Calculated properties

With rev-vdW-DF2, we obtain for NH2* → NH* + H* over Ru(0001) with a NH precoverage of 5.9 per nm² (surface cell area 1.02 nm²) (remark: not checked against measurements; the layer rearranges into a lower form than its reference) a ΔE_rxn (species adsorbed separately) of -0.38 eV.

Calculations on the reaction Hf(NMe2)4 → Hf(NMe2)3* + NMe2* (Hf(NMe2)4 = tetrakis(dimethylamido)hafnium) at a full inhibitor layer of acetylacetone (enol) (bound by Hacac → C5H7O2* + ½ H2; 3.3 per nm²), less one molecule per cell, on Mo(110) (clean surface) (1.54 nm² supercell) with r2SCAN+rVV10 (remark: not checked against measurements) yield an energy of the adsorbed products relative to the separated reactants of -0.81 eV.